First-principles data

Compound  System  Method  Remark  Oxygen-17 quadrupolar coupling C_Q [MHz]
low-density amorphous InGaZnO4 (5.24 g/cm³)  O atom (bonded to 2 In and 2 Zn; 3.58 Å from the defect) at an O vacancy holding two H (charge +2; as one H on metal and a hydroxyl; the missing O was bonded to 1 In, 1 Ga and 1 Zn; nearest metals Ga at 1.6 Å, Zn at 2.0 Å, Zn at 3.0 Å, In at 3.0 Å and In at 3.6 Å)  LAK on r²SCAN geometries  such values missed their lab check; a learned potential made the glass; the sign means little, as η is near 1  2.64